Task: estimate the r²SCAN result for orthorhombic GeInNi (space group No. 62).
Answer: cell volume per atom 16.8 Å^3/atom

Task: estimate the r²SCAN result for trigonal CrFe$_{6}$Ge$_{2}$W$_{3}$ (space group No. 156).
Answer: bulk modulus B$_{0}$ 219 GPa

Q: What does r²SCAN give for orthorhombic Ba$_{3}$N$_{4}$Zn$_{3}$ (space group No. 52)?
A: The calculated min. direct gap is 1.34 eV.

Task: estimate the r²SCAN result for rhombohedral AlGaO$_{3}$ (space group No. 161).
Answer: mass per unit volume 5.32 g cm⁻³, signed distance to the hull of all other phases (positive above) 15 meV per atom and atomization energy per atom 5.67 eV per atom

Task: estimate the r²SCAN+U+rVV10 result for Bi2AlO5 (space group P1) (no spin).
Answer: calculated min. direct gap 1.39 eV

Q: What does r²SCAN+U give for orthorhombic HfMg$_{2}$O$_{6}$V$_{2}$ (space group No. 62)?
A: The bulk modulus B$_{0}$ is 155 GPa.

Q: What does the RPA on the bulk modulus (on r²SCAN's orbitals) give for rhombohedral Hf$_{3}$Sb$_{4}$Ta (space group No. 146)?
A: The bulk modulus in the random-phase approximation is 141 GPa.

Q: What does r²SCAN give for monoclinic Ge$_{3}$Nb (space group No. 14)?
A: The magnetic moment per atom is 0.00 Bohr magnetons per atom.